Task: estimate the r²SCAN with spin–orbit coupling result for Co<sub>5</sub>Fe<sub>2</sub>Si (space group Pbam).
Answer: orbital magnetic moment of iron with spins along the b axis 0.049 μ_B, orbital magnetic moment of silicon with spins along the b axis -0.002 μ_B, orbital moment per Fe atom (M ∥ c) 0.046 μ_B and orbital moment per Si atom (M ∥ c) -0.002 μ_B